Computed values

- La2LuAlO6 (C2/m), +1.6% uniaxial strain along [001], other dimensions held: TPSS calculated band gap 3.83 eV
- monoclinic Au3KS2 (No. 12): GGA-PBE calculated smallest direct gap 1.315 eV